LDA run on P in Si(001) at +3.5% strain under Sb at Δμ = −0.44 eV finished: γ = 0.865 J m-2, chemical potential at which the surface clears = -0.960 eV, avg. surface stress = 0.400 N/m, distance in chemical potential to a phase boundary = 0.47 eV, energy change on segregation = -0.413 eV